* homogeneous gas-phase protolytic reaction between Rh(NH2)2Cl and NH3 producing Rh(NH2)3 and HCl: ωB97X-D3(BJ) Rh-N distance (new bond in the first product) 1.83 Å, Rh-N Mayer bond order (new bond in the first product) 1.07, Hirshfeld charge on the Rh in the first product 0.37 e, H-Cl distance (new bond in the second product) 1.28 Å, H-Cl Mayer bond order (new bond in the second product) 0.99
* homogeneous gas-phase protolytic reaction between Rh(NH2)2F4 and NH3 producing Rh(NH2)3F3 and HF: ωB97X-D3(BJ) (remark: spin-contaminated) Rh-N distance (new bond in the first product) 1.98 Å, Rh-N Mayer bond order (new bond in the first product) 0.63, Hirshfeld charge on the Rh in the first product 0.63 e